Simulation summary

Crystal & Space group & Case & Functional & Result \\
\hline
L12 PtFe3 & - & +2.4% biaxial strain in the (001) plane, other dimensions held & MEAM (force field) & energy relative to the unstrained structure 17.77 meV/atom; mean in-plane normal stress in the tension-positive convention 8.840 GPa \\
PtZrSn2S4Se4 & - & 2D sheet, +0.75% uniaxial strain in its plane, at right angles to a shortest lattice vector & PET-MAD-S 1.6 (machine-learned potential) & energy relative to the unstrained structure 0.456 meV/atom; uniaxial membrane stress (negative in compression) 0.485 N/m \\
rhombohedral In4GaAl2P7 (indium gallium aluminum phosphide) & R3m & -3% uniaxial strain along [0001] & MACE-MPA-0+D3(BJ) (machine-learned potential) & energy relative to the unstrained structure 8.237 meV/atom; uniaxial stress (tension positive) -3.706 GPa \\
AlB2N3 & Cmc21 & -0.8% biaxial strain in the (010) plane & r2SCAN & energy relative to the unstrained structure 1.884 meV/atom; mean in-plane normal stress in the tension-positive convention -4.737 GPa \\
monoclinic GeSi2N4 & Cc & -3% biaxial strain in the (001) plane & GFN1-xTB (tight binding) & energy relative to the unstrained structure 22.22 meV/atom; mean in-plane normal stress in the tension-positive convention -11.22 GPa \\
La2Y3LuO9 & Cm & -3% biaxial strain in the (100) plane & SevenNet-0 (machine-learned potential) & energy relative to the unstrained structure 19.45 meV/atom; mean in-plane normal stress in the tension-positive convention -7.037 GPa \\
NaNbO3 & R3c & +1.6% biaxial strain in the (0001) plane & WC & energy relative to the unstrained structure 4.468 meV/atom; mean in-plane normal stress in the tension-positive convention 3.636 GPa \\
L12 Cu3Pd & - & +2% biaxial strain in the (001) plane & MEAM (force field) & energy relative to the unstrained structure 3.592 meV/atom; mean in-plane normal stress in the tension-positive convention 2.279 GPa \\